hexagonal FeCoPt (space group P-6m2, hexagonal), (11-20) slab, 4.1 Å slab; AM05; DOS near EF (about ±0.2 eV): 0.966 states/eV per atom; spin polarisation near the Fermi level: -68.30 %; largest atomic spin magnetic moment: 3.055 Bohr magnetons
rhombohedral InSb2Se (space group R3m, rhombohedral), 2D form, 1-layer; HSE06+D3(BJ); DOS near EF (about ±0.2 eV): 0.532 states/eV per atom